| crystal | space group | theory | result |
|---|---|---|---|
| Ru₂As | #62 | r2SCAN+rVV10 | calculated band gap 0.0 eV |
| LiBa₃RuNb₄O₁₅ | #26 | r2SCAN | density 5.87 g/cm³; energy above competing phases 45 meV/atom; cohesive energy 6.27 eV/atom; states at Fermi level 0.03 per eV per atom |
| Ti₂Co₃RhSn₂ | #224 | r2SCAN | shear modulus 84 GPa; Young's modulus 217 GPa |
| Cr4CH3 | Pm-3m | r2SCAN | formation energy 0.0 eV per atom |
| LiMoO₂ | #141 | r2SCAN+U | net magnetic moment 0.0 μB per atom |
| B6O | R-3m | diffusion Monte Carlo on cohesion (with LDA's fixed nodes) | cohesive energy by diffusion Monte Carlo 6.34 eV per atom |
| MnCo₂Ir | #123 | r2SCAN | density 12.20 g/cm³; energy above competing phases 79 meV/atom; cohesive energy 5.11 eV/atom; states at Fermi level 0.85 per eV per atom |
| Li5Ca3GeN5 | P1 | r2SCAN | bulk modulus 76 GPa |